non-crystalline SiC hydrogenated to 42 at.% H (cell formula Si40C44H60), reaction Si-H + H2S → Si-SH + H2 of one molecule with one Si-H bond, for one reaction site picked to give a low-energy transition state, where H bonded to 1 Si is displaced from Si bonded to 1 H and 3 C, breaking a 1.5 Å bond | transition-state theory on r2SCAN+rVV10 (remark: not checked against measurements; the glass is a bond-switching model; no tunnelling or back reaction) | log10 of the frequency factor in s⁻¹ at 25 °C, zero-point term included 13.9 | log10(k/s⁻¹) at 400 °C, with the molecule already next to the bond 1.8 | reaction rate per bond at 400 °C in equilibrium with a gas reservoir at 1 bar (log10 of the value in s⁻¹) -5.5 | log10 of the frequency factor in s⁻¹ at 400 °C, zero-point term included 13.2 | log10(k/s⁻¹) at 900 °C, with the molecule already next to the bond 6.5 | reaction rate per bond at 900 °C in equilibrium with a gas reservoir at 1 bar (log10 of the value in s⁻¹) -0.4
amorphous GeSe, reaction Ge-Ge + HCl → Ge-Cl + H-Ge of one molecule with one Ge-Ge bond, at one 2.58 Å bond picked for a low transition state, with the attacked Ge bonded to 3 Se and 1 Ge, and the leaving Ge to 1 Se and 2 Ge at angles of 93° and 97° to the bond | transition-state theory on r2SCAN+rVV10 (remark: not checked against measurements; a learned potential made the glass; the attacked bond doesn't fully break; no tunnelling or back reaction) | log10 of the frequency factor in s⁻¹ at 900 °C, zero-point term included 13.0
amorphous Si4O5N2, reaction Si-O + H2 → Si-H + H-O of one molecule with one Si-O bond, at one 1.62 Å bond picked as typical, with the attacked Si bonded to 3 O and 1 N, and the leaving O to 2 Si at an angle of 124° to the bond | transition-state theory on r2SCAN+rVV10 (remark: not checked against measurements; a learned potential made the glass; the attacked bond doesn't fully break; no tunnelling or back reaction) | log10 of the frequency factor in s⁻¹ at 25 °C, zero-point term included 10.0 | log10(k/s⁻¹) at 400 °C, with the molecule already next to the bond -9.5 | reaction rate per bond at 400 °C in equilibrium with a gas reservoir at 1 bar (log10 of the value in s⁻¹) -13.3 | log10 of the frequency factor in s⁻¹ at 400 °C, zero-point term included 10.1 | log10(k/s⁻¹) at 900 °C, with the molecule already next to the bond -1.3 | reaction rate per bond at 900 °C in equilibrium with a gas reservoir at 1 bar (log10 of the value in s⁻¹) -4.9
amorphous GeO2, reaction Ge-O + HBr → Ge-Br + H-O of one molecule with one Ge-O bond, at one 1.74 Å bond picked for a low product, with the attacked Ge bonded to 4 O, and the leaving O to 2 Ge at an angle of 136° to the bond | transition-state theory on r2SCAN+rVV10 (remark: not checked against measurements; a learned potential made the glass; the attacked bond doesn't fully break; no tunnelling or back reaction) | log10 of the frequency factor in s⁻¹ at 25 °C, zero-point term included 12.8 | log10(k/s⁻¹) at 400 °C, with the molecule already next to the bond 8.2 | reaction rate per bond at 400 °C in equilibrium with a gas reservoir at 1 bar (log10 of the value in s⁻¹) 4.6 | log10 of the frequency factor in s⁻¹ at 400 °C, zero-point term included 12.3 | log10(k/s⁻¹) at 900 °C, with the molecule already next to the bond 9.8 | reaction rate per bond at 900 °C in equilibrium with a gas reservoir at 1 bar (log10 of the value in s⁻¹) 5.1
silicon-rich a-SiN:H ([H] = 13 at.%, cell composition Si52N56H16), reaction Si-N + HCl → Si-Cl + H-N of one molecule with one Si-N bond, at one 1.76 Å bond picked for a low product, with the attacked Si bonded to 1 H, 2 N and 1 Si, and the leaving N to 3 Si at angles of 119° and 125° to the bond | transition-state theory on r2SCAN+rVV10 (remark: not checked against measurements; the glass is a bond-switching model; the highest of 2 saddles; leaves out any barrier to the bond's final parting; a higher saddle may lie on the way; no tunnelling or back reaction) | log10 of the frequency factor in s⁻¹ at 25 °C, zero-point term included 10.3 | log10(k/s⁻¹) at 400 °C, with the molecule already next to the bond 3.9 | reaction rate per bond at 400 °C in equilibrium with a gas reservoir at 1 bar (log10 of the value in s⁻¹) -0.6 | log10 of the frequency factor in s⁻¹ at 400 °C, zero-point term included 11.0 | log10(k/s⁻¹) at 900 °C, with the molecule already next to the bond 7.1 | reaction rate per bond at 900 °C in equilibrium with a gas reservoir at 1 bar (log10 of the value in s⁻¹) 1.8
amorphous SiBCN network in which 8% of the atoms are hydrogen (simulation cell Si28B24N54C8H10), reaction Si-N + CH3OH → Si-OCH3 + H-N of one molecule with one Si-N bond, for cleavage of one 1.84 Å bond chosen for its low transition- and final-state energies, with attack on Si bound to 4 N and the leaving N bridging 3 Si at 108° and 129° to the cleaved bond | transition-state theory on r2SCAN+rVV10 (remark: not checked against measurements; the glass is a bond-switching model; no tunnelling or back reaction) | log10 of the frequency factor in s⁻¹ at 25 °C, zero-point term included 13.2 | log10 of the frequency factor in s⁻¹ at 400 °C, zero-point term included 12.8 | log10 of the frequency factor in s⁻¹ at 900 °C, zero-point term included 12.6
porous low-k organosilicate glass (SiCOH) with two methyl groups per three Si atoms (simulated as Si27C18O45H54), reaction Si-CH3 + CH3OH → Si-OCH3 + CH4 of one molecule with one Si-CH3 bond, one representative site, d(Si–C) = 1.84 Å, attacked Si bound to 3 O + 1 C, leaving C to 3 H + 1 Si, ∠Si–C–X = 109°, 111°, 112° | transition-state theory on r2SCAN+rVV10 (remark: not checked against measurements; the glass is a bond-switching model; no tunnelling or back reaction) | log10 of the frequency factor in s⁻¹ at 900 °C, zero-point term included 11.5
BPSG (Si28B6P4O75 model, Si:B:P = 14:3:2), reaction Si-O + HCl → Si-Cl + H-O of one molecule with one Si-O bond, for one 1.61 Å Si–O bond chosen for its low-energy transition state, attacked Si coordinated by 4 O, leaving O by 2 Si, Si–O–Si angle 140° | transition-state theory on r2SCAN+rVV10 (remark: not checked against measurements; the glass is a bond-switching model; the highest of 2 saddles; the attacked bond doesn't fully break; no tunnelling or back reaction) | log10 of the frequency factor in s⁻¹ at 25 °C, zero-point term included 11.6 | log10(k/s⁻¹) at 400 °C, with the molecule already next to the bond 4.8 | reaction rate per bond at 400 °C in equilibrium with a gas reservoir at 1 bar (log10 of the value in s⁻¹) -2.9 | log10 of the frequency factor in s⁻¹ at 400 °C, zero-point term included 12.2 | log10(k/s⁻¹) at 900 °C, with the molecule already next to the bond 8.1 | reaction rate per bond at 900 °C in equilibrium with a gas reservoir at 1 bar (log10 of the value in s⁻¹) 0.6
GeSe2 glass, reaction Se-Se + H2 → Se-H + H-Se of one molecule with one Se-Se bond, at one 2.31 Å bond picked for a low transition state and for a low product, with the attacked Se bonded to 1 Se and 1 Ge, and the leaving Se to 1 Se and 1 Ge at an angle of 100° to the bond | transition-state theory on r2SCAN+rVV10 (remark: not checked against measurements; a learned potential made the glass; other bonds change too; the highest of 2 saddles; a higher saddle may lie on the way; no tunnelling or back reaction) | log10 of the frequency factor in s⁻¹ at 900 °C, zero-point term included 9.6
bridged organosilica glass (SiCOH) with 25% CH2 and 75% O bridges (simulated as Si32C16O48H32), reaction Si-C + HBr → Si-Br + H-C of one molecule with one Si-C bond, one site picked for a low-lying TS, d(Si–C) = 1.87 Å, attacked Si bound to 2 O + 2 C, leaving C to 2 H + 2 Si, ∠Si–C–X = 109°, 110°, 111° | transition-state theory on r2SCAN+rVV10 (remark: not checked against measurements; the glass is a bond-switching model; the highest of 2 saddles; rough, as the saddle's unstable mode wasn't resolved; no tunnelling or back reaction) | log10 of the frequency factor in s⁻¹ at 900 °C, zero-point term included 12.7
Si36F8O68 model of FSG (SiOF) containing 7 atom % F, reaction Si-F + H2S → Si-SH + HF of one molecule with one Si-F bond, one typical 1.58 Å bond, first coordination shell of the target Si: 1 × F at 1.58 Å and 3 × O at 1.60, 1.62, 1.62 Å, leaving F 1-fold coordinated by Si | transition-state theory on r2SCAN+rVV10 (remark: not checked against measurements; the glass is a bond-switching model; no tunnelling or back reaction) | log10 of the frequency factor in s⁻¹ at 900 °C, zero-point term included 11.4
amorphous Hf2Si2O5N2, reaction Hf-O + H2 → Hf-H + H-O of one molecule with one Hf-O bond, at one 2.17 Å bond picked as typical, with the attacked Hf bonded to 6 O and 1 N, and the leaving O to 1 Si and 2 Hf at angles of 98° and 121° to the bond | transition-state theory on r2SCAN+rVV10 (remark: not checked against measurements; a learned potential made the glass; other bonds change too; includes the molecule's move from another atom, where it may react more easily; the attacked bond doesn't fully break; no tunnelling or back reaction) | log10 of the frequency factor in s⁻¹ at 25 °C, zero-point term included 13.4 | log10 of the frequency factor in s⁻¹ at 400 °C, zero-point term included 13.0 | log10 of the frequency factor in s⁻¹ at 900 °C, zero-point term included 12.8
Ta3N5 glass, reaction Ta-N + NH3 → Ta-NH2 + H-N of one molecule with one Ta-N bond, attack on the Ta of an TaN5 unit at one 1.97 Å bond chosen for a low saddle point, leaving N shared by 3 Ta at 100° and 135° to that bond | transition-state theory on r2SCAN+rVV10 (remark: not checked against measurements; a learned potential made the glass; other bonds change too; includes the molecule's move from another atom, where it may react more easily; the attacked bond doesn't fully break; no tunnelling or back reaction) | log10 of the frequency factor in s⁻¹ at 25 °C, zero-point term included 15.1 | log10 of the frequency factor in s⁻¹ at 400 °C, zero-point term included 13.8 | log10 of the frequency factor in s⁻¹ at 900 °C, zero-point term included 13.5
Si22C22O33H66 model of organosilicate glass (SiCOH) with a methyl-to-silicon ratio of 1, reaction Si-CH3 + CH3OH → Si-OCH3 + CH4 of one molecule with one Si-CH3 bond, one site picked for a low-lying TS, d(Si–C) = 1.85 Å, attacked Si bound to 2 O + 2 C, leaving C to 3 H + 1 Si, ∠Si–C–X = 111°, 111°, 112° | transition-state theory on r2SCAN+rVV10 (remark: not checked against measurements; the glass is a bond-switching model; no tunnelling or back reaction) | log10 of the frequency factor in s⁻¹ at 25 °C, zero-point term included 14.3 | log10(k/s⁻¹) at 400 °C, with the molecule already next to the bond -0.4 | reaction rate per bond at 400 °C in equilibrium with a gas reservoir at 1 bar (log10 of the value in s⁻¹) -6.0 | log10 of the frequency factor in s⁻¹ at 400 °C, zero-point term included 13.2 | log10(k/s⁻¹) at 900 °C, with the molecule already next to the bond 5.1 | reaction rate per bond at 900 °C in equilibrium with a gas reservoir at 1 bar (log10 of the value in s⁻¹) -1.3
Zr2Al2O7 glass, reaction Zr-O + H2 → Zr-H + H-O of one molecule with one Zr-O bond, site: one bond selected for low TS energy, length: 2.12 Å, attacked Zr neighbours: 6 O, leaving O neighbours: 2 Al + 1 Zr, angles to the bond at O: 108°, 130° | transition-state theory on r2SCAN+rVV10 (remark: not checked against measurements; a learned potential made the glass; rough, as the saddle's unstable mode wasn't resolved; the attacked bond doesn't fully break; no tunnelling or back reaction) | log10 of the frequency factor in s⁻¹ at 25 °C, zero-point term included 14.0 | log10 of the frequency factor in s⁻¹ at 400 °C, zero-point term included 13.2 | log10 of the frequency factor in s⁻¹ at 900 °C, zero-point term included 13.0
amorphous La2Si2O7, reaction Si-O + H2 → Si-H + H-O of one molecule with one Si-O bond, at one 1.63 Å bond picked for a low transition state, with the attacked Si bonded to 4 O, and the leaving O to 1 Si and 2 La at angles of 99° and 124° to the bond | transition-state theory on r2SCAN+rVV10 (remark: not checked against measurements; a learned potential made the glass; other bonds change too; the highest of 2 saddles; includes the molecule's move from another atom, where it may react more easily; rough, as the saddle's unstable mode wasn't resolved; a higher saddle may lie on the way; no tunnelling or back reaction) | log10 of the frequency factor in s⁻¹ at 25 °C, zero-point term included 12.2 | log10 of the frequency factor in s⁻¹ at 400 °C, zero-point term included 12.2 | log10 of the frequency factor in s⁻¹ at 900 °C, zero-point term included 12.2
amorphous SiOCN network in which 11% of the atoms are hydrogen (simulation cell Si40O40N18C10H14), reaction Si-O + HCl → Si-Cl + H-O of one molecule with one Si-O bond, single site chosen for a low-energy transition state: bond length 1.62 Å, Si under attack with 3 O and 1 N neighbors, departing O with 2 Si neighbors and a bond angle of 111° | transition-state theory on r2SCAN+rVV10 (remark: not checked against measurements; the glass is a bond-switching model; rough, as the saddle's unstable mode wasn't resolved; the attacked bond doesn't fully break; no tunnelling or back reaction) | log10 of the frequency factor in s⁻¹ at 900 °C, zero-point term included 12.0